Computed values

W₂SSe₃ (space group P3̄m1)
functional: PBE+D3(BJ)
density: 9.163 g/cm³
mean distance to the nearest neighbour: 2.494 Å
lattice constant a: 3.248 Å
lattice constant c: 25.26 Å
mean distance from the W site to its 6 nearest neighbours: 2.504 Å

tetratantalum hafnium pentacarbide (space group R3̄m), (0001)-plane biaxial strain: -1%
functional: PET-OMAD-S (machine-learned potential)
volume: 11 Å³ per atom